{"formula": "ZnCdMnNbO6", "sg": "P1", "case": "spins ferromagnetic", "xc": "HISS", "highest spin moment of any atom [μ_B]": 3.468}
{"formula": "manganese(II) fluoride", "sg": "P4/nbm", "xc": "DFT-PBEsol", "remark": "doubtful: differences from other cells or methods may come from unequal k-meshes, smearings or other settings", "highest spin moment of any atom [μ_B]": 4.455, "experimental value": "MnF2 (rutile, P42/mnm): ordered moment = 5 μB (for Mn)"}